Calculated properties

We ran r²SCAN + one-dimensional multiphonon theory with HSE06 coupling on Pd at the Hf position in monoclinic HfO2 (net spin 0 μB at charge 0 and 1 μB at charge -1) (remark: the host also self-traps holes; other routes probably dominate; depends on where the coupling is taken; such values missed their lab check badly, and real capture can be far faster) and found that its direct multiphonon capture cross-section at 300 K (hole capture at charge -1) is 2.1e-18 cm². When C in an interstitial position in β-Si3N4 (net spin 0 μB at charge +2 and 1 μB at charge +1) is calculated with HISS + one-dimensional multiphonon theory with HSE06 coupling (remark: such values missed their lab check badly, and real capture can be far faster), the direct multiphonon capture cross-section at 300 K (hole capture at charge +1) is 8.3e-19 cm².